First-principles data

Within HSE06 ΔSCF on r2SCAN+rVV10 geometries, a Hf atom (in C6H16HfN2; bonded to 2 N, and to 4 O of the surface) of the adsorbed product of the step O-H* + O-Hf(NEtMe)3* → (O)2Hf(NEtMe)2* + HNEtMe (earlier: Hf(NEtMe)4 binds at O-H and loses NEtMe as HNEtMe) on monoclinic ZrO2(-111) hydroxylated to 4.5 bridged OH groups/nm² (θ = 0.75 nm⁻²) (remark: its lab check passed, but had no case like this; its calibration, in a metal, may not carry over; the product may have lower forms; less sure for a transition metal in a compound) is found to have a core-level Hf 4f7/2 binding energy (from the vacuum level of the adsorbate-free surface, calibrated to one measured line) of 19.88 eV.

Within PBEsol ΔSCF on r2SCAN geometries, Hf on Ga's site next to N on O's site in β-Ga2O3 [C2/m] (charge 0, on the O site with 4 Ga at 1.87 to 2.07 Å and the Ga site with 6 O at 1.94 to 2.07 Å, atom: N with 3 Ga at 1.86 to 2.00 Å and 1 Hf at 2.10 Å, part of the defect) (remark: such values missed their lab check) is found to have a core-level N 1s binding-energy shift (relative to N on O's site at charge -1) of 0.36 eV.

Within HSE06 on r2SCAN geometries, an In atom (bonded to 5 O at 2.07 to 2.21 Å) in amorphous indium gallium zinc oxide with an atomic ratio of In:Ga:Zn = 4:1:1 (defect-free, melt-quenched sample 5) (remark: such values missed their lab check, which had only other elements; a learned potential made the glass) is found to have a quadrupole coupling C_Q of ¹¹⁵In of 250 MHz.

An O atom (bonded to 1 In and 4 Zn; 3.89 Å from the defect) at an O vacancy (charge 0; the missing O was bonded to 2 In and 2 Zn; nearest metals Zn at 1.4 Å, In at 1.8 Å, Zn at 1.9 Å, In at 2.5 Å and In at 3.5 Å) in amorphous indium gallium zinc oxide with an atomic ratio of In:Ga:Zn = 2:1:3 was studied in LAK on r2SCAN geometries (remark: such values missed their lab check; a learned potential made the glass), where its quadrupole coupling C_Q of ¹⁷O equals 1.69 MHz.

The (10-10) surface of Ni2Al3 [P-3m1] (D513 structure, 17.3 Å slab, relaxed in the 1×1 cell, cut between atomic planes 1.16 Å apart, with Al outermost on one side and Ni and Al on the other, on the side cut with Al outermost, for the Ni atom 2.20 Å below the outermost atom) was studied in r2SCAN meta-GGA, where its outward displacement from the bulk site equals 0.04 Å, its lateral displacement from the bulk site equals 0.02 Å, its Bader charge equals -2.54 e and its shortest Ni-Al distance equals 2.425 Å.

Ti(CH3CH(CH3)O)4 adsorbed on Si-terminated C54-TiSi2(111) precovered with 7.7 Cl per nm² (in-plane cell area 1.82 nm²) was studied in optB88-vdW//rev-vdW-DF2 (remark: the same calculation in rev-vdW-DF2 missed its lab check on clean surfaces; the surface itself rearranges; an adsorbed state may be short-lived; may include a further rebuilding of the surface), where its adsorption energy (negative if bound) equals -1.08 eV.

A C atom (bonded to 3 H and C; one of 2 alike) of intact adsorbed iPrOH on clean (111) surface of rhodium (θ = 1.01 nm⁻²) was studied in RPBE ΔSCF on r2SCAN+rVV10 geometries (remark: not checked against measurements), where its core-level C 1s binding-energy shift (relative to C bonded to 3 H and C in gaseous iPrOH, a mean over 2 such atoms, after adding the adsorbate-free surface's work function) equals -1.09 eV.

Within r2SCAN+rVV10, one Ar atom in amorphous phase of TiSi2O6 (at one cell's bottleneck, in a ring of 3 Ti, 4 Si and 7 O atoms, centred 2.19 Å from the nearest atom of the undisturbed glass, closest contact Ar to O 2.59 Å, at the transition state) (remark: a learned potential made the glass) is found to have a Bader charge of Ar of 0.00 e, a largest displacement of an atom of the glass of 0.45 Å and a strain energy of the glass of 0.68 eV.

The (V_In + Mo_In) complex in bixbyite In2O3 [Ia-3] (charge +1, spin 1/2, on the In site with 6 O at a mean 2.18 Å and the In site with 6 O at a mean 2.19 Å, about C1 symmetry, nucleus: Mo with 6 O at 1.75 to 2.20 Å, part of the defect, 5.45 Å from the atom with the most spin) was studied in PBEsol on HSE06 geometries (remark: this charge is never the stable one), where its net spin on the atom (in its Voronoi cell) equals 0.000 electrons.

Within DD-RSH-CAM, the point defect Si_i in zinc blende ZnS [F-43m] (remark: this charge state isn't settled) is found to have a distance from the Si atom to its nearest neighbour, S (charge 0) of 2.04 Å and a distance from the Si atom to its nearest neighbour, S (charge -1) of 2.10 Å.

An O atom (bonded to 1 In and 3 Ga; 2.93 Å from the defect) at an O vacancy holding one H (charge +1; as H on metal; the missing O was bonded to 1 In and 2 Ga; nearest metals Ga at 2.1 Å, In at 2.5 Å, Ga at 2.6 Å, Ga at 3.2 Å and Ga at 3.4 Å) in amorphous indium gallium zinc oxide with an atomic ratio of In:Ga:Zn = 1:4:1 was studied in r2SCAN meta-GGA (remark: such values missed their lab check; a learned potential made the glass), where its quadrupole coupling C_Q of ¹⁷O equals 3.13 MHz and its field-gradient asymmetry η equals 0.82.

Within r2SCAN meta-GGA, the (Li_Zn + Al_Zn) complex in zinc blende ZnSe (charge 0, atom: Al with 4 Se at 2.37 to 2.42 Å, part of the defect) is found to have a Bader charge of Al (ground state) of 2.17 e.

gaseous RhH2(SiCl3)(CO)3 was studied in ωB97X-D3(BJ), where its dipole moment equals 4.82 D.

Within r2SCAN meta-GGA, NbN [Fm-3m] (under a constant hydrostatic tension of 2 GPa, in tension along [100], other stresses relaxed, stress and strain counted from the hydrostatic state) (remark: in r2SCAN the structure is unstable, or nearly so, even before it's strained) is found to have a strain enthalpy (at 15% tensile strain) of 216.8 meV/atom.

the reaction Al(CH3CH(CH2)CH3)2Cl* → Al(CH3CH(CH2)CH3)Cl* + CH3CH(CH2)CH3* on Al/Cu-terminated θ-CuAl2(101) was studied in rev-vdW-DF2 (remark: this method puts whole depositions too far uphill), where its reaction energy (each species adsorbed separately) equals -0.02 eV.

Within G0W0@ωB97X-D3(BJ)//ωB97X-D3(BJ), gaseous BCl (name: boron monochloride) is found to have a binding energy of occupied level 1 (counted from the highest, with levels of like energy grouped) of 10.2 eV, a binding energy of occupied level 2 (counted from the highest, with levels of like energy grouped) of 14.0 eV and a binding energy of occupied level 3 (counted from the highest, with levels of like energy grouped) of 17.4 eV.

An O atom (bonded to 3 Ga; 2.67 Å from the defect) at interstitial H (charge -1; as a hydroxyl; nearest metals Ga at 2.2 Å, Ga at 2.2 Å, Zn at 2.4 Å, Ga at 2.9 Å and Ga at 3.1 Å) in amorphous Ga-Zn-O with Ga:Zn = 2:1 was studied in r2SCAN meta-GGA (remark: such values missed their lab check; a learned potential made the glass; metals trap two of the electrons), where its quadrupole coupling C_Q of ¹⁷O equals 5.70 MHz and its field-gradient asymmetry η equals 0.15.

Within rev-vdW-DF2, the band of the scissor of NH2 bonded to Si (the higher in wavenumber of 2 such; one mode per cell) at the reacting site after the step N-H* + N-Hf(NH2)3* → (N)2Hf(NH2)2* + NH3 (earlier: HfCl4 binds at N-H and loses Cl as HCl, then NH3 replaces the grafted group's Cl with NH2, releasing HCl (three times)) on β-Si3N4(0001) surface terminated with 6.0 NH2 and 6.0 NH per nm² (in-plane cell area of 1.5 nm²) (remark: such values missed their lab check in r2SCAN+rVV10; the product may have lower forms) is found to have a harmonic wavenumber of 1573 cm-1.

Within HSE06 ΔSCF on r2SCAN geometries, an O atom (neighbours Zn at 1.88 Å (which has 4 O), Zn at 2.01 Å (5 O), In at 2.12 Å (6 O); 2.95 Å from the defect) at an O vacancy (charge +2; the missing O was bonded to 2 In and 1 Zn; nearest metals In at 2.1 Å, Zn at 2.4 Å, In at 3.0 Å, Zn at 3.0 Å and In at 3.2 Å) in amorphous In-Zn-O with In:Zn = 2:1 (remark: not checked against measurements; a learned potential made the glass; includes a lasting rearrangement of the glass; without the cell's charged background, about 0.2 eV higher per unit of positive charge) is found to have a core-level O 1s binding-energy shift (relative to its element's mean in the defect-free film) of -1.02 eV.

A Cl atom (bonded to Al, and to Al of the surface; one of 2 alike) of intact adsorbed AlMeCl2 on bare α-Al2O3 (0001) substrate (θ = 0.73 nm⁻²) was studied in r2SCAN ΔSCF on r2SCAN+rVV10 geometries (remark: its lab check passed, but had no case like this), where its core-level Cl 2p3/2 binding energy (from the vacuum level of the adsorbate-free surface, calibrated to one measured line) equals 204.93 eV.

Within RPBE on r2SCAN geometries, an added W atom in a-W50Si20N30 (relaxation started from the biggest holes in the network, averaged over sites) (remark: not checked against measurements; a learned potential made the glass; an estimate, as the glass settled further at some sites) is found to have a solution energy (against bulk W) of 0.71 eV.

Within HSE06 hybrid DFT, the (V_As + Zn_Ga) complex in zinc blende GaAs [F-43m] (charge -1, spin 1/2, about Cs symmetry, nucleus: Ga with 4 As at 2.45 to 2.46 Å, 4.15 Å from the atom with the most spin) (remark: this charge is never the stable one; the isotropic part lacks core polarization) is found to have an isotropic ⁶⁹Ga hyperfine coupling a of 120 MHz and an axial ⁶⁹Ga hyperfine coupling b (A∥ = a + 2b) of 5.55 MHz.

Within DD-PBE0 on r2SCAN geometries, Al dissolved interstitially in a-SiCN:H with 21% H (defect charge 0, ensemble average over cells) (remark: not checked against measurements; the glass is a bond-switching model; the guest binds to a flaw of the glass in some cells) is found to have a barrier to migrate 10 Å from its lowest site of 4.75 eV.

Within HSE06-D3(BJ)//r2SCAN+rVV10, the etch reaction HfF4(s) + 4 iPrOH(g) → Hf(OiPr)4(g) + 4 HF(g) of HfF4(s) [C2/c] (remark: only r2SCAN+rVV10 has a lab check's verdict) is found to have an overall reaction energy per atom removed of 3.92 eV.